Relaxed structures from a DFT study of these cases:
- a 2-atom Sn cluster on bare WC(0001), ending in W
- a single Sn adatom on bare WC(0001), ending in W
- a 3-atom Sn cluster on bare WC(0001), ending in W
- a 4-atom Sn cluster on bare WC(0001), ending in W

They can include metastable forms and reference structures, such as a clean host or a free molecule. Learned potentials proposed many of the starting structures, and made any amorphous part.

A slab (C36Sn3W48), relaxed in r2SCAN+rVV10 with the first 36 atoms held:
87
Lattice="10.0706 0 0 -5.0353 8.7213 0 0 0 27" pbc="T T F"
W 0 0 2
W 5.035 0 2
W 2.518 1.454 2
W 7.553 1.454 2
W 0 2.907 2
W 5.035 2.907 2
W -2.518 4.361 2
W 2.518 4.361 2
W 0 5.814 2
W 5.035 5.814 2
W -2.518 7.268 2
W 2.518 7.268 2
C 1.678 0 3.416
C 6.714 0 3.416
C -0.839 1.454 3.416
C 4.196 1.454 3.416
C 1.678 2.907 3.416
C 6.714 2.907 3.416
C -0.839 4.361 3.416
C 4.196 4.361 3.416
C -3.357 5.814 3.416
C 1.678 5.814 3.416
C -0.839 7.268 3.416
C 4.196 7.268 3.416
W 0 0 4.833
W 5.035 0 4.833
W 2.518 1.454 4.833
W 7.553 1.454 4.833
W 0 2.907 4.833
W 5.035 2.907 4.833
W -2.518 4.361 4.833
W 2.518 4.361 4.833
W 0 5.814 4.833
W 5.035 5.814 4.833
W -2.518 7.268 4.833
W 2.518 7.268 4.833
C 1.679 0.001 6.258
C -0.838 1.452 6.251
C 4.194 1.454 6.252
C 1.68 2.906 6.252
C 6.715 2.908 6.252
C -0.841 4.36 6.252
C 4.197 4.363 6.251
C -3.357 5.814 6.258
C 1.679 5.816 6.252
C -0.842 7.268 6.251
C 4.195 7.268 6.258
C 1.679 8.72 6.252
W -0.001 0.002 7.674
W 5.035 0.001 7.663
W 2.518 1.454 7.673
W 7.552 1.454 7.663
W 0 2.908 7.663
W 5.036 2.907 7.663
W -2.517 4.36 7.673
W 2.517 4.361 7.663
W 0 5.814 7.663
W 5.035 5.813 7.674
W -2.516 7.268 7.674
W 2.517 7.268 7.673
C 1.681 0.005 9.122
C 6.706 0.006 9.096
C -0.847 1.468 9.089
C 4.205 1.458 9.096
C 1.678 2.917 9.096
C 6.713 2.898 9.096
C 4.189 4.348 9.089
C -0.83 4.357 9.096
C -3.354 5.811 9.122
C 1.671 5.809 9.096
C -0.823 7.268 9.089
C 4.191 7.268 9.123
W -0.018 0.031 10.472
W 5.038 0.007 10.451
W 2.542 1.497 10.479
W 7.546 1.454 10.451
W 0.005 2.913 10.451
W 5.039 2.902 10.451
W -2.492 4.317 10.479
W 2.511 4.362 10.451
W 0.003 5.808 10.451
W 5.018 5.784 10.471
W -2.482 7.268 10.471
W 2.468 7.268 10.479
Sn 1.728 0.083 12.822
Sn -3.307 5.735 12.821
Sn 4.104 7.27 12.82

A slab (C36Sn3W48), relaxed in r2SCAN+rVV10 with the first 36 atoms held:
87
Lattice="10.0706 0 0 -5.0353 8.7213 0 0 0 27" pbc="T T F"
W 0 0 2
W 5.035 0 2
W 2.518 1.454 2
W 7.553 1.454 2
W 0 2.907 2
W 5.035 2.907 2
W -2.518 4.361 2
W 2.518 4.361 2
W 0 5.814 2
W 5.035 5.814 2
W -2.518 7.268 2
W 2.518 7.268 2
C 1.678 0 3.416
C 6.714 0 3.416
C -0.839 1.454 3.416
C 4.196 1.454 3.416
C 1.678 2.907 3.416
C 6.714 2.907 3.416
C -0.839 4.361 3.416
C 4.196 4.361 3.416
C -3.357 5.814 3.416
C 1.678 5.814 3.416
C -0.839 7.268 3.416
C 4.196 7.268 3.416
W 0 0 4.833
W 5.035 0 4.833
W 2.518 1.454 4.833
W 7.553 1.454 4.833
W 0 2.907 4.833
W 5.035 2.907 4.833
W -2.518 4.361 4.833
W 2.518 4.361 4.833
W 0 5.814 4.833
W 5.035 5.814 4.833
W -2.518 7.268 4.833
W 2.518 7.268 4.833
C 4.194 1.451 6.25
C 6.714 2.906 6.247
C -0.836 4.361 6.25
C 4.196 4.362 6.249
C -3.358 5.815 6.249
C 1.673 0 6.255
C -0.837 1.452 6.257
C 1.677 2.908 6.252
C 1.681 5.819 6.255
C -0.839 7.269 6.251
C 4.195 7.27 6.263
C 1.679 8.719 6.257
W 2.514 1.453 7.665
W 7.552 1.454 7.666
W 0.001 2.905 7.669
W 5.03 2.905 7.654
W -2.514 4.363 7.654
W 2.515 4.361 7.665
W 0.002 5.816 7.665
W 5.035 5.814 7.67
W -2.517 7.269 7.665
W 2.521 7.269 7.689
W 0.001 8.719 7.668
W 5.033 8.719 7.689
C 4.19 1.449 9.094
C -0.837 1.454 9.12
C 1.677 2.916 9.104
C 6.703 2.924 9.068
C 4.182 4.344 9.079
C -0.833 4.364 9.095
C -3.336 5.816 9.079
C 1.682 5.812 9.106
C -0.846 7.273 9.103
C -3.356 8.716 9.104
C 1.675 8.718 9.117
C 4.196 7.268 9.168
W 2.513 1.449 10.449
W 5.029 2.897 10.434
W -2.507 4.361 10.434
W 0.005 5.816 10.45
W 0.03 0.032 10.518
W 7.521 1.502 10.453
W 0.016 2.924 10.463
W 2.513 4.357 10.456
W 5.088 5.721 10.453
W -2.512 7.269 10.455
W 2.478 7.264 10.518
W -0.021 8.716 10.461
Sn 4.512 6.74 12.824
Sn 8.086 0.617 12.883
Sn 3.9 8.048 15.195

A slab (C36Sn3W48), relaxed in RPBE with the first 36 atoms held:
87
Lattice="10.0706 0 0 -5.0353 8.7213 0 0 0 27" pbc="T T F"
W 0 0 2
W 5.035 0 2
W 2.518 1.454 2
W 7.553 1.454 2
W 0 2.907 2
W 5.035 2.907 2
W -2.518 4.361 2
W 2.518 4.361 2
W 0 5.814 2
W 5.035 5.814 2
W -2.518 7.268 2
W 2.518 7.268 2
C 1.678 0 3.416
C 6.714 0 3.416
C -0.839 1.454 3.416
C 4.196 1.454 3.416
C 1.678 2.907 3.416
C 6.714 2.907 3.416
C -0.839 4.361 3.416
C 4.196 4.361 3.416
C -3.357 5.814 3.416
C 1.678 5.814 3.416
C -0.839 7.268 3.416
C 4.196 7.268 3.416
W 0 0 4.833
W 5.035 0 4.833
W 2.518 1.454 4.833
W 7.553 1.454 4.833
W 0 2.907 4.833
W 5.035 2.907 4.833
W -2.518 4.361 4.833
W 2.518 4.361 4.833
W 0 5.814 4.833
W 5.035 5.814 4.833
W -2.518 7.268 4.833
W 2.518 7.268 4.833
C 1.679 0 6.276
C -0.838 1.451 6.271
C 4.195 1.455 6.271
C 1.68 2.907 6.271
C 6.715 2.908 6.271
C -0.841 4.36 6.271
C 4.197 4.363 6.271
C -3.357 5.814 6.277
C 1.678 5.816 6.271
C -0.842 7.268 6.271
C 4.196 7.268 6.277
C 1.678 8.72 6.271
W 0 0 7.711
W 5.035 0.001 7.698
W 2.518 1.454 7.707
W 7.553 1.453 7.698
W 0.001 2.907 7.698
W 5.036 2.907 7.698
W -2.518 4.361 7.707
W 2.517 4.362 7.698
W 0 5.814 7.698
W 5.035 5.814 7.711
W -2.517 7.268 7.711
W 2.518 7.268 7.707
C 6.707 0.005 9.148
C -0.845 1.463 9.145
C 4.204 1.457 9.148
C 1.678 2.916 9.148
C 6.713 2.899 9.148
C -0.832 4.357 9.148
C 4.191 4.351 9.144
C 1.671 5.81 9.148
C -0.828 7.268 9.144
C 1.68 0.003 9.176
C -3.355 5.811 9.177
C 4.193 7.268 9.177
W -0.017 0.031 10.546
W 5.037 0.006 10.518
W 2.542 1.495 10.542
W 7.547 1.452 10.518
W 0.004 2.911 10.518
W 5.04 2.903 10.518
W -2.494 4.319 10.542
W 2.512 4.362 10.518
W 0.001 5.809 10.518
W 5.018 5.784 10.546
W -2.483 7.268 10.546
W 2.47 7.268 10.542
Sn 1.744 0.113 12.961
Sn -3.292 5.704 12.96
Sn 4.069 7.269 12.96

A slab (C36Sn3W48), relaxed in PBEsol with the first 36 atoms held:
87
Lattice="10.0706 0 0 -5.0353 8.7213 0 0 0 27" pbc="T T F"
W 0 0 2
W 5.035 0 2
W 2.518 1.454 2
W 7.553 1.454 2
W 0 2.907 2
W 5.035 2.907 2
W -2.518 4.361 2
W 2.518 4.361 2
W 0 5.814 2
W 5.035 5.814 2
W -2.518 7.268 2
W 2.518 7.268 2
C 1.678 0 3.416
C 6.714 0 3.416
C -0.839 1.454 3.416
C 4.196 1.454 3.416
C 1.678 2.907 3.416
C 6.714 2.907 3.416
C -0.839 4.361 3.416
C 4.196 4.361 3.416
C -3.357 5.814 3.416
C 1.678 5.814 3.416
C -0.839 7.268 3.416
C 4.196 7.268 3.416
W 0 0 4.833
W 5.035 0 4.833
W 2.518 1.454 4.833
W 7.553 1.454 4.833
W 0 2.907 4.833
W 5.035 2.907 4.833
W -2.518 4.361 4.833
W 2.518 4.361 4.833
W 0 5.814 4.833
W 5.035 5.814 4.833
W -2.518 7.268 4.833
W 2.518 7.268 4.833
C -0.838 1.452 6.246
C 4.194 1.454 6.247
C 1.68 2.906 6.247
C 6.715 2.908 6.247
C -0.841 4.36 6.247
C 4.197 4.362 6.246
C 1.679 5.816 6.247
C -0.841 7.268 6.246
C 1.678 8.72 6.247
C 1.679 0.001 6.251
C -3.357 5.814 6.252
C 4.195 7.268 6.252
W -0.001 0.002 7.665
W 5.035 0.001 7.656
W 2.518 1.454 7.665
W 7.552 1.453 7.656
W 0.001 2.908 7.656
W 5.036 2.907 7.656
W -2.517 4.36 7.665
W 2.517 4.361 7.656
W 0 5.814 7.656
W 5.034 5.812 7.665
W -2.516 7.268 7.665
W 2.517 7.268 7.665
C 1.681 0.005 9.107
C 6.707 0.005 9.085
C -0.846 1.466 9.079
C 4.204 1.457 9.085
C 1.677 2.916 9.085
C 6.713 2.899 9.085
C 4.189 4.348 9.079
C -0.831 4.358 9.085
C -3.354 5.81 9.107
C 1.672 5.809 9.085
C -0.825 7.268 9.079
C 4.191 7.268 9.107
W 5.037 0.006 10.434
W 7.547 1.452 10.434
W 0.004 2.912 10.434
W 5.04 2.903 10.434
W 2.511 4.362 10.433
W 0.002 5.808 10.434
W -2.485 7.268 10.45
W -0.016 0.029 10.45
W 2.542 1.495 10.46
W -2.494 4.319 10.46
W 5.019 5.786 10.45
W 2.47 7.268 10.46
Sn 1.728 0.084 12.791
Sn -3.308 5.732 12.791
Sn 4.101 7.269 12.79

A slab (C36Sn3W48), relaxed in RPBE with the first 36 atoms held:
87
Lattice="10.0706 0 0 -5.0353 8.7213 0 0 0 27" pbc="T T F"
W 0 0 2
W 5.035 0 2
W 2.518 1.454 2
W 7.553 1.454 2
W 0 2.907 2
W 5.035 2.907 2
W -2.518 4.361 2
W 2.518 4.361 2
W 0 5.814 2
W 5.035 5.814 2
W -2.518 7.268 2
W 2.518 7.268 2
C 1.678 0 3.416
C 6.714 0 3.416
C -0.839 1.454 3.416
C 4.196 1.454 3.416
C 1.678 2.907 3.416
C 6.714 2.907 3.416
C -0.839 4.361 3.416
C 4.196 4.361 3.416
C -3.357 5.814 3.416
C 1.678 5.814 3.416
C -0.839 7.268 3.416
C 4.196 7.268 3.416
W 0 0 4.833
W 5.035 0 4.833
W 2.518 1.454 4.833
W 7.553 1.454 4.833
W 0 2.907 4.833
W 5.035 2.907 4.833
W -2.518 4.361 4.833
W 2.518 4.361 4.833
W 0 5.814 4.833
W 5.035 5.814 4.833
W -2.518 7.268 4.833
W 2.518 7.268 4.833
C 1.674 0.001 6.274
C -0.837 1.452 6.276
C 4.194 1.451 6.268
C 1.678 2.908 6.27
C 6.715 2.905 6.267
C -0.836 4.361 6.269
C 4.196 4.362 6.269
C 1.68 5.818 6.274
C 6.712 5.814 6.268
C -0.84 7.269 6.27
C 4.195 7.27 6.282
C 1.679 8.719 6.276
W 2.515 1.454 7.7
W 7.553 1.454 7.702
W 0.001 2.906 7.704
W 5.031 2.905 7.691
W -2.514 4.362 7.691
W 2.516 4.362 7.7
W 0.001 5.817 7.7
W 5.035 5.814 7.706
W -2.518 7.269 7.7
W 2.521 7.269 7.723
W 0 8.72 7.703
W 5.033 8.719 7.723
C 4.191 1.451 9.147
C 6.706 2.921 9.124
C 4.184 4.346 9.135
C -0.834 4.364 9.148
C -3.338 5.816 9.134
C -0.836 1.455 9.172
C 1.678 2.917 9.156
C 1.682 5.813 9.159
C -0.846 7.273 9.155
C 4.195 7.269 9.216
C -3.356 8.718 9.157
C 1.674 8.719 9.169
W 2.514 1.451 10.515
W 7.525 1.494 10.528
W 0.016 2.922 10.529
W 5.03 2.897 10.503
W -2.507 4.36 10.503
W 2.515 4.358 10.524
W 5.083 5.734 10.526
W 0.003 5.816 10.515
W -2.514 7.268 10.522
W -0.02 8.716 10.527
W 0.028 0.03 10.582
W 2.478 7.265 10.582
Sn 8.07 0.662 13.032
Sn 4.508 6.715 12.965
Sn 3.876 8.036 15.384

A slab (C36Sn3W48), relaxed in PBEsol with the first 36 atoms held:
87
Lattice="10.0706 0 0 -5.0353 8.7213 0 0 0 27" pbc="T T F"
W 0 0 2
W 5.035 0 2
W 2.518 1.454 2
W 7.553 1.454 2
W 0 2.907 2
W 5.035 2.907 2
W -2.518 4.361 2
W 2.518 4.361 2
W 0 5.814 2
W 5.035 5.814 2
W -2.518 7.268 2
W 2.518 7.268 2
C 1.678 0 3.416
C 6.714 0 3.416
C -0.839 1.454 3.416
C 4.196 1.454 3.416
C 1.678 2.907 3.416
C 6.714 2.907 3.416
C -0.839 4.361 3.416
C 4.196 4.361 3.416
C -3.357 5.814 3.416
C 1.678 5.814 3.416
C -0.839 7.268 3.416
C 4.196 7.268 3.416
W 0 0 4.833
W 5.035 0 4.833
W 2.518 1.454 4.833
W 7.553 1.454 4.833
W 0 2.907 4.833
W 5.035 2.907 4.833
W -2.518 4.361 4.833
W 2.518 4.361 4.833
W 0 5.814 4.833
W 5.035 5.814 4.833
W -2.518 7.268 4.833
W 2.518 7.268 4.833
C 1.674 0 6.25
C 4.194 1.451 6.245
C 1.677 2.908 6.247
C 6.714 2.906 6.242
C -0.836 4.361 6.245
C 4.196 4.362 6.244
C -3.358 5.815 6.244
C 1.681 5.818 6.25
C -0.839 7.269 6.247
C -0.837 1.452 6.252
C 4.195 7.27 6.258
C 1.679 8.719 6.252
W 5.031 2.905 7.647
W -2.514 4.364 7.647
W 2.515 1.453 7.657
W 7.552 1.455 7.657
W 0.001 2.906 7.661
W 2.516 4.361 7.658
W 0.002 5.816 7.657
W 5.036 5.814 7.661
W -2.517 7.269 7.657
W 2.521 7.269 7.679
W 0 8.72 7.66
W 5.033 8.719 7.679
C -0.838 1.453 9.108
C 4.19 1.451 9.083
C 1.678 2.915 9.092
C 6.703 2.926 9.058
C 4.182 4.344 9.069
C -0.834 4.364 9.084
C -3.335 5.817 9.068
C 1.683 5.813 9.095
C -0.845 7.271 9.091
C -3.356 8.716 9.093
C 1.677 8.719 9.104
C 4.196 7.268 9.154
W 2.514 1.449 10.43
W 7.52 1.502 10.434
W 0.016 2.922 10.442
W 5.029 2.897 10.418
W -2.506 4.361 10.417
W 2.513 4.356 10.437
W 5.088 5.723 10.433
W 0.005 5.816 10.431
W -2.512 7.269 10.436
W -0.02 8.716 10.44
W 0.029 0.032 10.496
W 2.477 7.264 10.496
Sn 4.502 6.745 12.797
Sn 8.086 0.625 12.862
Sn 3.896 8.045 15.17

A slab (C36Sn4W48), relaxed in r2SCAN+rVV10 with the first 36 atoms held:
88
Lattice="10.0706 0 0 -5.0353 8.7213 0 0 0 27" pbc="T T F"
W 0 0 2
W 5.035 0 2
W 2.518 1.454 2
W 7.553 1.454 2
W 0 2.907 2
W 5.035 2.907 2
W -2.518 4.361 2
W 2.518 4.361 2
W 0 5.814 2
W 5.035 5.814 2
W -2.518 7.268 2
W 2.518 7.268 2
C 1.678 0 3.416
C 6.714 0 3.416
C -0.839 1.454 3.416
C 4.196 1.454 3.416
C 1.678 2.907 3.416
C 6.714 2.907 3.416
C -0.839 4.361 3.416
C 4.196 4.361 3.416
C -3.357 5.814 3.416
C 1.678 5.814 3.416
C -0.839 7.268 3.416
C 4.196 7.268 3.416
W 0 0 4.833
W 5.035 0 4.833
W 2.518 1.454 4.833
W 7.553 1.454 4.833
W 0 2.907 4.833
W 5.035 2.907 4.833
W -2.518 4.361 4.833
W 2.518 4.361 4.833
W 0 5.814 4.833
W 5.035 5.814 4.833
W -2.518 7.268 4.833
W 2.518 7.268 4.833
C 1.677 0.002 6.254
C 6.715 0 6.259
C -0.84 1.455 6.258
C 4.194 1.453 6.257
C 1.677 2.907 6.258
C 6.715 2.906 6.257
C -0.84 4.359 6.255
C 4.195 4.361 6.252
C -3.356 5.814 6.252
C 1.682 5.815 6.253
C -0.838 7.268 6.252
C 4.194 7.269 6.255
W 10.069 0 7.669
W 2.517 1.454 7.671
W 7.555 1.453 7.674
W 0.001 2.907 7.675
W 5.035 2.909 7.667
W -2.518 4.362 7.668
W 2.515 4.358 7.667
W 0.003 5.812 7.66
W 5.034 5.817 7.66
W -2.519 7.268 7.658
W 2.518 7.267 7.672
W 0.002 8.719 7.67
C -0.832 1.449 9.109
C 4.217 1.455 9.108
C 1.67 2.902 9.13
C 6.713 2.915 9.117
C -0.84 4.374 9.092
C 4.186 4.377 9.086
C -3.359 5.826 9.09
C 1.679 5.8 9.098
C -0.84 7.249 9.091
C 4.202 7.27 9.102
C -3.372 8.707 9.097
C 1.68 8.716 9.123
W 5.037 5.822 10.442
W -2.516 7.254 10.446
W 2.525 1.405 10.456
W 7.563 1.455 10.47
W -0.032 2.932 10.488
W 5.025 2.956 10.457
W -2.504 4.408 10.471
W 2.527 4.383 10.465
W 0.002 5.806 10.45
W 2.534 7.224 10.478
W -5.029 8.716 10.474
W -0.019 8.679 10.47
Sn 4.231 1.475 12.786
Sn 1.228 2.181 12.844
Sn 6.892 3.019 12.857
Sn 1.925 8.64 12.852

A slab (C36Sn4W48), relaxed in r2SCAN+rVV10 with the first 36 atoms held:
88
Lattice="10.0706 0 0 -5.0353 8.7213 0 0 0 27" pbc="T T F"
W 0 0 2
W 5.035 0 2
W 2.518 1.454 2
W 7.553 1.454 2
W 0 2.907 2
W 5.035 2.907 2
W -2.518 4.361 2
W 2.518 4.361 2
W 0 5.814 2
W 5.035 5.814 2
W -2.518 7.268 2
W 2.518 7.268 2
C 1.678 0 3.416
C 6.714 0 3.416
C -0.839 1.454 3.416
C 4.196 1.454 3.416
C 1.678 2.907 3.416
C 6.714 2.907 3.416
C -0.839 4.361 3.416
C 4.196 4.361 3.416
C -3.357 5.814 3.416
C 1.678 5.814 3.416
C -0.839 7.268 3.416
C 4.196 7.268 3.416
W 0 0 4.833
W 5.035 0 4.833
W 2.518 1.454 4.833
W 7.553 1.454 4.833
W 0 2.907 4.833
W 5.035 2.907 4.833
W -2.518 4.361 4.833
W 2.518 4.361 4.833
W 0 5.814 4.833
W 5.035 5.814 4.833
W -2.518 7.268 4.833
W 2.518 7.268 4.833
C -0.838 1.453 6.252
C 4.197 1.456 6.256
C 1.68 2.907 6.253
C 6.714 2.91 6.254
C -0.84 4.361 6.257
C 4.196 4.362 6.256
C -3.357 5.816 6.259
C 1.676 5.814 6.256
C -0.839 7.266 6.259
C 4.196 7.266 6.256
C -3.357 8.72 6.258
C 1.678 8.72 6.252
W 5.038 0.002 7.664
W 2.516 1.456 7.667
W 7.555 1.453 7.657
W 0 2.907 7.663
W 5.034 2.912 7.668
W -2.519 4.363 7.67
W 2.516 4.362 7.666
W 0.002 5.811 7.676
W 5.037 5.815 7.671
W -2.516 7.267 7.674
W 2.517 7.264 7.665
W 5.033 8.719 7.668
C 4.192 1.478 9.108
C 9.224 1.456 9.095
C 1.67 2.914 9.097
C 6.717 2.896 9.085
C -0.841 4.343 9.105
C 4.188 4.374 9.108
C -3.356 5.821 9.133
C 1.681 5.809 9.112
C -0.814 7.261 9.113
C 4.187 7.254 9.1
C -3.376 8.718 9.111
C 1.699 8.717 9.09
W 5.078 0.04 10.438
W 7.558 1.466 10.441
W 2.493 1.463 10.458
W 0.001 2.893 10.455
W 5.061 2.941 10.478
W 7.559 4.322 10.469
W 2.514 4.355 10.458
W 0.003 5.771 10.495
W 5.003 5.822 10.47
W -2.473 7.298 10.468
W 2.514 7.26 10.458
W 4.981 8.713 10.471
Sn 1.509 0.008 12.844
Sn 4.152 1.656 12.845
Sn -0.084 7.397 12.827
Sn -2.53 5.709 12.902

A slab (C36Sn4W48), relaxed in r2SCAN+rVV10 with the first 36 atoms held:
88
Lattice="10.0706 0 0 -5.0353 8.7213 0 0 0 27" pbc="T T F"
W 0 0 2
W 5.035 0 2
W 2.518 1.454 2
W 7.553 1.454 2
W 0 2.907 2
W 5.035 2.907 2
W -2.518 4.361 2
W 2.518 4.361 2
W 0 5.814 2
W 5.035 5.814 2
W -2.518 7.268 2
W 2.518 7.268 2
C 1.678 0 3.416
C 6.714 0 3.416
C -0.839 1.454 3.416
C 4.196 1.454 3.416
C 1.678 2.907 3.416
C 6.714 2.907 3.416
C -0.839 4.361 3.416
C 4.196 4.361 3.416
C -3.357 5.814 3.416
C 1.678 5.814 3.416
C -0.839 7.268 3.416
C 4.196 7.268 3.416
W 0 0 4.833
W 5.035 0 4.833
W 2.518 1.454 4.833
W 7.553 1.454 4.833
W 0 2.907 4.833
W 5.035 2.907 4.833
W -2.518 4.361 4.833
W 2.518 4.361 4.833
W 0 5.814 4.833
W 5.035 5.814 4.833
W -2.518 7.268 4.833
W 2.518 7.268 4.833
C 1.681 0.002 6.25
C 9.229 1.455 6.25
C 4.196 7.265 6.25
C 6.713 0 6.255
C 4.198 1.456 6.262
C 1.679 2.908 6.255
C 6.711 2.908 6.262
C -0.842 4.361 6.253
C 4.197 4.358 6.263
C -3.356 5.814 6.255
C 1.68 5.812 6.253
C -0.838 7.27 6.253
W 0 0 7.652
W 5.036 0.002 7.674
W 2.517 1.453 7.668
W 7.554 1.453 7.668
W 0 2.911 7.661
W 5.035 2.907 7.687
W 2.518 4.359 7.674
W 7.551 4.361 7.674
W 0 5.814 7.662
W 5.035 5.815 7.668
W -2.514 7.267 7.661
W 2.514 7.265 7.661
C 4.19 1.448 9.137
C -0.826 1.456 9.077
C 1.666 2.923 9.105
C 6.721 2.905 9.137
C -0.843 4.359 9.102
C 4.194 4.367 9.137
C -3.337 5.817 9.105
C 1.682 5.812 9.102
C -0.84 7.272 9.102
C 4.187 7.278 9.077
C -3.362 8.708 9.077
C 1.671 8.702 9.105
W 0 0 10.431
W -0.014 2.908 10.448
W 0 5.814 10.439
W -2.51 7.28 10.448
W 2.524 7.255 10.448
W 2.451 1.434 10.472
W 7.603 1.406 10.472
W 5.035 2.907 10.499
W -2.504 4.389 10.472
W 2.486 4.358 10.473
W 5.051 5.882 10.472
W 0.017 8.696 10.472
Sn 3.428 1.955 12.883
Sn 6.662 1.99 12.883
Sn 5.015 4.773 12.882
Sn 5.036 2.906 15.09

A slab (C36Sn4W48), relaxed in RPBE with the first 36 atoms held:
88
Lattice="10.0706 0 0 -5.0353 8.7213 0 0 0 27" pbc="T T F"
W 0 0 2
W 5.035 0 2
W 2.518 1.454 2
W 7.553 1.454 2
W 0 2.907 2
W 5.035 2.907 2
W -2.518 4.361 2
W 2.518 4.361 2
W 0 5.814 2
W 5.035 5.814 2
W -2.518 7.268 2
W 2.518 7.268 2
C 1.678 0 3.416
C 6.714 0 3.416
C -0.839 1.454 3.416
C 4.196 1.454 3.416
C 1.678 2.907 3.416
C 6.714 2.907 3.416
C -0.839 4.361 3.416
C 4.196 4.361 3.416
C -3.357 5.814 3.416
C 1.678 5.814 3.416
C -0.839 7.268 3.416
C 4.196 7.268 3.416
W 0 0 4.833
W 5.035 0 4.833
W 2.518 1.454 4.833
W 7.553 1.454 4.833
W 0 2.907 4.833
W 5.035 2.907 4.833
W -2.518 4.361 4.833
W 2.518 4.361 4.833
W 0 5.814 4.833
W 5.035 5.814 4.833
W -2.518 7.268 4.833
W 2.518 7.268 4.833
C 1.677 0.002 6.274
C 6.714 0 6.278
C -0.841 1.455 6.277
C 4.194 1.453 6.277
C 1.677 2.906 6.278
C 6.714 2.906 6.276
C -0.839 4.36 6.274
C 4.195 4.361 6.272
C -3.356 5.814 6.271
C 1.682 5.814 6.272
C -0.838 7.268 6.271
C 4.195 7.269 6.273
W 10.069 0 7.704
W 2.518 1.453 7.709
W 7.554 1.453 7.711
W 0 2.907 7.71
W 5.035 2.909 7.705
W -2.518 4.362 7.702
W 2.516 4.358 7.702
W 0.003 5.813 7.695
W 5.035 5.817 7.695
W -2.518 7.269 7.694
W 2.519 7.267 7.706
W 0.001 8.72 7.707
C -0.839 4.375 9.143
C 4.188 4.374 9.142
C -3.359 5.828 9.142
C 1.678 5.8 9.149
C -0.84 7.252 9.147
C -0.834 1.448 9.163
C 4.215 1.456 9.166
C 1.671 2.903 9.182
C 6.712 2.913 9.169
C 4.204 7.27 9.153
C -3.37 8.708 9.151
C 1.68 8.719 9.175
W 2.52 1.409 10.532
W 7.564 1.455 10.545
W 5.028 2.953 10.533
W -2.505 4.407 10.53
W 2.526 4.381 10.534
W 0.003 5.807 10.517
W 5.038 5.821 10.509
W 2.535 7.226 10.537
W -2.517 7.256 10.515
W -5.03 8.715 10.542
W -0.015 8.681 10.542
W -0.033 2.93 10.553
Sn 4.237 1.469 12.925
Sn 1.197 2.209 12.977
Sn 6.93 3.052 12.994
Sn 1.965 8.61 12.984

A slab (C36Sn4W48), relaxed in PBEsol with the first 36 atoms held:
88
Lattice="10.0706 0 0 -5.0353 8.7213 0 0 0 27" pbc="T T F"
W 0 0 2
W 5.035 0 2
W 2.518 1.454 2
W 7.553 1.454 2
W 0 2.907 2
W 5.035 2.907 2
W -2.518 4.361 2
W 2.518 4.361 2
W 0 5.814 2
W 5.035 5.814 2
W -2.518 7.268 2
W 2.518 7.268 2
C 1.678 0 3.416
C 6.714 0 3.416
C -0.839 1.454 3.416
C 4.196 1.454 3.416
C 1.678 2.907 3.416
C 6.714 2.907 3.416
C -0.839 4.361 3.416
C 4.196 4.361 3.416
C -3.357 5.814 3.416
C 1.678 5.814 3.416
C -0.839 7.268 3.416
C 4.196 7.268 3.416
W 0 0 4.833
W 5.035 0 4.833
W 2.518 1.454 4.833
W 7.553 1.454 4.833
W 0 2.907 4.833
W 5.035 2.907 4.833
W -2.518 4.361 4.833
W 2.518 4.361 4.833
W 0 5.814 4.833
W 5.035 5.814 4.833
W -2.518 7.268 4.833
W 2.518 7.268 4.833
C 1.677 0 6.249
C -0.839 4.36 6.25
C 4.195 4.362 6.247
C -3.356 5.814 6.247
C 1.682 5.814 6.249
C -0.839 7.268 6.247
C 4.195 7.269 6.249
C 6.714 0 6.254
C -0.839 1.455 6.253
C 4.195 1.453 6.252
C 1.678 2.907 6.253
C 6.714 2.907 6.251
W 10.069 -0.001 7.662
W 2.518 1.453 7.663
W 7.555 1.453 7.665
W 0.001 2.908 7.666
W 5.035 2.91 7.659
W -2.518 4.363 7.659
W 2.515 4.358 7.661
W 0.002 5.813 7.654
W 5.034 5.817 7.653
W -2.518 7.268 7.652
W 2.519 7.267 7.664
W 0.001 8.719 7.662
C -0.83 1.449 9.097
C 4.216 1.457 9.097
C 1.671 2.9 9.118
C 6.713 2.915 9.103
C -0.839 4.375 9.08
C 4.188 4.376 9.077
C -3.361 5.826 9.08
C 1.677 5.802 9.087
C -0.839 7.251 9.082
C 4.203 7.269 9.092
C -3.371 8.707 9.085
C 1.678 8.716 9.109
W 2.524 1.404 10.439
W 7.565 1.454 10.447
W 5.026 2.955 10.44
W -2.504 4.407 10.449
W 2.526 4.381 10.447
W 0.002 5.807 10.435
W 5.037 5.822 10.428
W -2.517 7.255 10.429
W -0.033 2.931 10.468
W 2.534 7.225 10.457
W -5.028 8.717 10.457
W -0.018 8.681 10.453
Sn 4.232 1.48 12.767
Sn 1.23 2.204 12.816
Sn 6.898 3.019 12.826
Sn 1.922 8.64 12.819
